First-principles data

crystal & symmetry & case & theory & volume per atom [A^3/atom] \\
\hline
ordered MgGe$_{0.5}$Si$_{0.5}$O$_{3}$ & R3, No. 146 & -1% (0001) biaxial strain & rigid-ion Morse (force field) & 9.4 \\